r²SCAN+SOC run on YGa4 (Imma), (100) surface, 4.4 Å film finished: density of electronic states g(E) within roughly 0.2 eV on either side of the Fermi level = 0.380 states/eV per atom
DFT-r2SCAN run on VTaO₄ (I4̄m2, no. 119), neutral vacancy on the O sublattice (next to 1 Ta and 2 V), 30-site supercell finished: density of electronic states g(E) within roughly 0.4 eV on either side of the Fermi level = 0.209 states/eV per atom, spin polarization ratio near the Fermi energy = 72.78 %, net spin magnetic moment per cell = 11.52 μB, largest atomic spin magnetic moment = 1.863 μB
DFT-r2SCAN run on Pb4SnS5 (I4/m), (110) surface, 19.7 Å film finished: γ_surf = 0.27 J/m^2
DFT-HSE06 run on HfZrTa₂Si₂(100) slab (I4mm, no. 107), 5.7 Å thick film (remark: doubtful: it includes the strain energy of another functional's geometry) finished: γ_surf = 2.66 J/m^2
rev-vdW-DF2 run on FePbO₃ (R3̄, no. 148), atomically thin sheet, 1 layer thick (remark: doubtful) finished: energy of cleavage = 0.22 J/m^2
DFT (LDA) run on Mn₃Co₅Ni₂(110) slab (P4/mmm, no. 123), 3.4 Å thick film (remark: not the ground state) finished: work function = 4.58 eV
SevenNet-l3i5 (machine-learned potential) run on CdZn₄Te₅ (Cm, no. 8) finished: mean atomic volume = 30.8 Å³ per atom
DFT-PBEsol run on Co₃ZnGa₂ (P4/mmm, no. 123), Fe on the Co site (next to 8 Ga), 1/12 substitution finished: density of electronic states g(E) within roughly 0.4 eV on either side of the Fermi level = 0.744 states/eV per atom
PET-MAD-S 1.6 (machine-learned potential) run on Sr₂NiCuAs₂ (P6̄m2, no. 187), neutral antisite Cu on the As sublattice (next to 3 Ni), vs. pure elements, 24 atoms/cell finished: ΔE_f = 3.00 eV
DSH run on Pb₆S₄SeTe (Cm, no. 8) finished: calculated largest spacing between adjacent energy levels near the Fermi level = 1.323 eV, calculated ε(lowest unoccupied) − ε(highest occupied) = 1.323 eV
DFT-PBEsol run on rock-salt thorium monocarbide(001) slab (Fm3̄m, no. 225), 7.9 Å thick film finished: work function = 2.85 eV
DFT-PBEsol run on Ni₄Pd₃Al (Fmmm, no. 69) finished: mean atomic volume = 12.3 Å³ per atom